Ni segregated to a substitutional site at the Σ5 (310)[001] STGB in fcc Cu (GB area per Ni atom 0.20 nm², pulled perpendicular to the GB at 0 K with Poisson contraction suppressed, GBs spaced 12 Å apart in a 40-site bicrystal of minimum transverse size 3.6 Å) was studied in r²SCAN (remark: not checked against measurements; the boundary hardly binds this guest, so it's unlikely to reach this coverage; too small to tell from the scatter between runs), where its relative change in theoretical tensile strength from the clean GB equals -5.1 %. Within r²SCAN, K substituting for Au at the Σ7 (321)[-111] symmetric tilt grain boundary in fcc Au (GB area per K atom 0.32 nm², pulled perpendicular to the GB at 0 K with Poisson contraction suppressed, GBs spaced 12 Å apart in a 44-site bicrystal of minimum transverse size 5.1 Å) (remark: not checked against measurements; the boundary with K gave way in part first, so it may depend much on the loading steps) is found to have a relative change in theoretical tensile strength from the clean GB of -31.8 %.